Simulation summary

Compound  Symmetry  experimental value  Theory  Remark  Formation enthalpy [eV atom⁻¹]
CdGeAs₂  Ama2  CdGeAs2 (I-42d): formation enthalpy -64.8 kJ/mol  HSE06 hybrid DFT  doubtful: it includes the strain energy of another functional's geometry  -0.08